* amorphous In59Ga23Zn18 oxide: r²SCAN (remark: a learned potential made the glass) static dielectric constant 15.8
* glassy Ge₁₈S₅₆Sb₂₆: r²SCAN (remark: a learned potential made the glass) static dielectric constant 14.9
* glassy Ta₀.₆₂Hf₀.₂Ti₀.₁₈O₂.₃₁: r²SCAN (remark: a learned potential made the glass) static dielectric constant 20.3
* amorphous In53Al40Sn7 oxide: r²SCAN (remark: a learned potential made the glass) static dielectric constant 14.8
* glassy La₀.₆₄Hf₀.₁₆Al₀.₁₂Si₀.₀₈OxNy (N/(N+O) = 0.11): r²SCAN (remark: a learned potential made the glass) static dielectric constant 22.2
* glassy Ge₂₉Se₂₅Te₄₆: r²SCAN (remark: a learned potential made the glass) static dielectric constant 17.0
* glassy Zr₀.₆₄Hf₀.₁₆Al₀.₁₂Si₀.₀₈OxNy (N/(N+O) = 0.13): r²SCAN (remark: a learned potential made the glass) static dielectric constant 19.4
* glassy B₀.₅₅Ca₀.₄₅O₁.₂₇₅: r²SCAN (remark: a learned potential made the glass) static dielectric constant 8.56
* glassy Al₀.₅Mg₀.₂₁Si₀.₁₈K₀.₁₁O₁.₃₇₅: r²SCAN (remark: a learned potential made the glass) static dielectric constant 7.11
* glassy Si₀.₆₂Mg₀.₁₇B₀.₁₁Al₀.₁OxNy (N/(N+O) = 0.2): r²SCAN (remark: a learned potential made the glass) static dielectric constant 5.91
* glassy Hf₀.₅₇Al₀.₄₃OxNy (N/(N+O) = 0.25): r²SCAN (remark: a learned potential made the glass) static dielectric constant 16.4
* glassy Ge₃₄Si₃₅Te₃₁: r²SCAN (remark: a learned potential made the glass) static dielectric constant 17.9
* glassy Si₀.₇Sr₀.₂₄Al₀.₀₆OxNy (N/(N+O) = 0.68): r²SCAN (remark: a learned potential made the glass) static dielectric constant 9.46
* amorphous In84W16 oxide: r²SCAN (remark: a learned potential made the glass) static dielectric constant 18.4
* amorphous Si67Mg28Al5 oxide: r²SCAN (remark: a learned potential made the glass) static dielectric constant 5.66
* glassy Al₀.₃₈Hf₀.₃₃Si₀.₂₉OxNy (N/(N+O) = 0.45): r²SCAN (remark: a learned potential made the glass) static dielectric constant 12.2
* glassy Hf₀.₅Y₀.₃₉Si₀.₁₁O₁.₈₀₅: r²SCAN (remark: a learned potential made the glass) static dielectric constant 17.0
* amorphous Hf74Ta14Ti12 oxide: r²SCAN (remark: a learned potential made the glass) static dielectric constant 19.2
* glassy Si₀.₈B₀.₁₁Al₀.₀₉OxNy (N/(N+O) = 0.41): r²SCAN (remark: a learned potential made the glass) static dielectric constant 5.72
* glassy Si₀.₅₈Mg₀.₃₃Y₀.₀₉O₁.₆₂₅: r²SCAN (remark: a learned potential made the glass) static dielectric constant 6.79
* glassy Al₀.₅₂Si₀.₂₅P₀.₂₃O₁.₈₅₅: r²SCAN (remark: a learned potential made the glass) static dielectric constant 5.26
* amorphous Al89Zr11 oxide: r²SCAN (remark: a learned potential made the glass) static dielectric constant 9.84
* glassy Al₀.₇₃Si₀.₂₇O₁.₆₃₅: r²SCAN (remark: a learned potential made the glass) static dielectric constant 7.14
* glassy Hf₀.₃₆Al₀.₃₃Zr₀.₃₁O₁.₈₃₅: r²SCAN (remark: a learned potential made the glass) static dielectric constant 17.8